Calculated properties

Compound & Space group & Case & Method & Calculated electronic band gap [eV] \\
\hline
nickel tin antimonide Ni$_2$SnSb & P-6m2 & +2.4% equibiaxial strain in (0001), other strain components zero & LDA & 0.00 \\
ordered Zr$_3$ZnAl$_{0.5}$In$_{1.5}$ & I4mm & - & HSE06 & 0.00 \\